DFT results

With PBEsol, we obtain for cubic Ag1 Bi1 Sn1 (F-43m, No. 216) a bulk elastic modulus of 65 GPa.
With MACE-MPA-0 (machine-learned potential), we obtain for stannite Ag2CdGeSe4 (I-42m, No. 121) a bulk elastic modulus of 42 GPa.